MnTiF6 (space group P-1), -1% biaxial strain in the (010) plane
functional: DFT (PBEsol)
cell length a: 5.371 Å
lattice constant b: 5.367 Å
lattice parameter c: 5.476 Å
crystallographic density Dx: 3.171 g cm⁻³
mean distance to the closest neighbouring atom: 1.900 Å
min. Ti–1NN distance: 1.875 Å
measured: unstrained MnTiF6 (VF3 type, R-3c): density 3.09 g/cm³ (powder, X-ray density)

tetragonal Cu₈Ga (space group I4/mmm, #139)
functional: r2SCAN meta-GGA
cell length a: 7.629 Å
lattice parameter c: 3.647 Å
crystallographic density Dx: 9.045 g cm⁻³
mean distance to the closest neighbouring atom: 2.527 Å
min. Cu–1NN distance: 2.514 Å
largest Cu–ligand distance in the first coordination shell: 2.573 Å

tetragonal Ti₃Au₅ (space group P4/mmm, #123)
functional: r2SCAN meta-GGA
cell length a: 3.429 Å
lattice parameter c: 11.56 Å
crystallographic density Dx: 13.78 g cm⁻³
mean distance to the closest neighbouring atom: 2.805 Å

orthorhombic FeNi₅ (space group Cmmm, #65), uniaxial [001] strain of +1.5%
functional: DFT (PBEsol)
cell length a: 3.460 Å
lattice constant b: 10.34 Å
lattice parameter c: 3.541 Å
crystallographic density Dx: 9.161 g cm⁻³
mean distance to the closest neighbouring atom: 2.432 Å
min. Fe–1NN distance: 2.427 Å